We ran HSE06 on r²SCAN geometries on an O atom (bonded to 3 In and 1 Ga; 3.69 Å from the defect) at an O vacancy holding one H (charge +1; as H on metal; the missing O was bonded to 1 In and 2 Zn; nearest metals Zn at 1.8 Å, In at 2.2 Å, Zn at 2.3 Å, In at 2.8 Å and Ga at 3.1 Å) in amorphous InGaZnO4 quenched at 270 K/ps (remark: such values missed their lab check; a learned potential made the glass; includes a lasting rearrangement of the glass) and found that its ¹⁷O quadrupolar coupling constant C_Q is 2.22 MHz.